First-principles data

Q: What does HSE06 hybrid DFT give for tetragonal ScCu2Co (space group P4/mmm) (remark: doubtful: it includes the strain energy of another functional's geometry)?
A: The formation energy from the elements is 0.04 eV atom⁻¹.

Q: What does SCAN give for Pd3Te8 (space group R-3) (remark: doubtful: it includes the strain energy of another functional's geometry)?
A: The formation energy from the elements is -0.28 eV atom⁻¹.

Task: estimate the DFT (PBEsol) result for rhombohedral ordered Sn0.5Si0.5C6 (space group R3m).
Answer: formation energy from the elements 0.68 eV atom⁻¹

Task: estimate the SevenNet-l3i5 (machine-learned potential) result for NiPd3Ge4 (space group Pm).
Answer: formation energy from the elements -0.41 eV atom⁻¹

Q: What does DFT-LDA give for monoclinic Pt3Ni4 (space group C2/m) (remark: doubtful: it includes the strain energy of another functional's geometry)?
A: The formation energy from the elements is -0.02 eV atom⁻¹.

Task: estimate the BEEF-vdW result for trigonal H2Zn2O3 (space group P-3m1).
Answer: formation energy from the elements -1.16 eV atom⁻¹

Task: estimate the rSCAN result for hexagonal Hf4ZnGaN2 (space group P-6m2) (remark: doubtful: it includes the strain energy of another functional's geometry).
Answer: formation energy from the elements -1.20 eV atom⁻¹

Q: What does DFT-LDA give for orthorhombic CsAgSe (space group Cmcm) (remark: doubtful: it includes the strain energy of another functional's geometry)?
A: The formation energy from the elements is -0.66 eV atom⁻¹.